- Cu4Sn (R-3m): DFT-r2SCAN bulk modulus B 107 GPa
- Cu (Fm-3m): GFN1-xTB (tight binding) bulk modulus B 72 GPa; vs experimental value: bulk modulus 140 GPa (cold-drawn)
- Ni$_5$CoFe$_2$ (No. 47): MEAM (force field) bulk modulus B 191 GPa
- BiMoBaO$_6$ (No. 149): PET-OMat-S (machine-learned potential) bulk modulus B 71 GPa